Calculated properties

| crystal | space group | functional | remark | energy relative to the composition-weighted average of RbF and RbCl in their Fm3̄m forms [meV/atom] |
|---|---|---|---|---|
| Rb₄Cl₃F | Pm3̄m | PBEsol | doubtful: the cell and its end members may not have kept one structure | 59.84 |